Relaxed structures from a DFT study of the reaction SiH3N(CH3)2* → SiH2N(CH3)2* + H* on Si-terminated TaSi2(10-12) precovered with 7.9 Br per nm²

They can include metastable forms and reference structures, such as a clean host or a free molecule. Learned potentials proposed many of the starting structures, and made any amorphous part.

A slab (Br12Si60Ta27), relaxed in rev-vdW-DF2 with the first 45 atoms held:
99
Lattice="14.3049 0 0 -4.6427 10.6756 0 0 0 25" pbc="T T F"
Si 10.787 1.638 6
Si 6.519 2.264 6.038
Si -0.298 5.197 6
Si 9.74 5.822 6.038
Si 2.923 8.755 6
Si -1.344 9.381 6.038
Si 13.721 0.529 6.488
Si 2.636 4.087 6.488
Si 5.857 7.646 6.488
Ta 8.317 0.564 6.88
Si 4.068 1.101 6.86
Ta 11.538 4.123 6.88
Si 7.289 4.66 6.86
Ta 0.454 7.681 6.88
Si 10.509 8.218 6.86
Ta 0.257 3.004 7.31
Ta 3.478 6.563 7.31
Ta 6.698 10.121 7.31
Ta 1.67 0.107 7.74
Ta 4.891 3.665 7.74
Ta 8.112 7.224 7.74
Si 9.069 3.049 7.759
Si -2.015 6.607 7.759
Si 1.205 10.166 7.759
Si 12.182 1.921 8.132
Si 1.098 5.48 8.132
Si 4.319 9.038 8.132
Si 6.761 2.045 8.581
Si 2.493 2.671 8.62
Si 9.981 5.604 8.581
Si 5.714 6.229 8.62
Si -1.103 9.162 8.581
Si 8.935 9.788 8.62
Si 9.695 0.936 9.069
Si -1.389 4.494 9.069
Si 1.831 8.053 9.069
Si 0.042 1.508 9.442
Si 3.263 5.067 9.442
Si 6.483 8.625 9.442
Ta 4.291 0.971 9.461
Ta 7.512 4.53 9.461
Ta 10.733 8.088 9.461
Ta 10.536 3.411 9.891
Ta -0.548 6.97 9.891
Ta 2.672 10.528 9.891
Ta 11.954 0.531 10.344
Si 5.057 3.446 10.318
Ta 0.866 4.075 10.32
Si 8.265 7.024 10.324
Ta 4.088 7.634 10.275
Si -2.824 10.577 10.317
Si 8.15 2.328 10.679
Si 11.363 5.889 10.652
Si 0.308 9.425 10.7
Si 1.714 6.685 11.124
Si 2.683 2.465 11.228
Si 5.913 5.986 11.196
Si 4.952 10.206 11.184
Si 12.791 3.105 11.259
Si 9.104 9.585 11.293
Si 5.672 1.351 11.734
Si 8.844 4.939 11.745
Si -2.171 8.492 11.757
Ta 0.329 1.399 11.935
Ta 3.522 5.005 11.941
Si -0.842 5.46 12.023
Ta 6.665 8.458 12.013
Si 10.263 1.864 12.081
Si 2.542 9.003 12.1
Ta 3.332 0.237 12.38
Ta 6.552 3.777 12.421
Ta 9.789 7.341 12.399
Ta 7.914 0.847 12.789
Ta 11.093 4.475 12.784
Ta 0.135 7.895 12.846
Si 1.207 4.768 12.912
Si 4.337 7.399 12.866
Si 12.376 1.075 13.025
Si 4.19 2.814 13.085
Si 7.358 6.319 13.218
Si -3.661 9.916 13.278
Si -2.253 6.733 13.502
Si 0.963 10.228 13.479
Si 8.9 3.134 13.674
Si 4.647 9.585 13.838
Si 2.256 6.694 13.93
Br 0.522 2.906 14.316
Br 7.27 9.752 14.345
Si 12.202 2.929 14.499
Br 3.419 1.549 14.907
Br 6.081 4.971 14.866
Br 9.058 6.771 14.998
Br 6.706 0.617 15.262
Br -0.998 7.476 15.324
Br -3.773 9.959 15.59
Br 9.01 3.183 15.972
Br 4.522 8.87 16.044
Br 2.457 5.878 16.058
Br 12.39 2.264 16.651
